Q: What does optB88-vdW on rev-vdW-DF2 geometries give for an ordered monolayer of the alkyne C6H10 (R-C≡CH → RCC* + ½ H2, R = butyl) on bare Cu(100) (3.94 molecules per nm², 1 per cell) (remark: this kind of calculation missed its lab check; such changes were mostly too negative; noisy by about 0.05 eV)?
A: The overlayer-induced change in work function ΔW is -1.53 eV.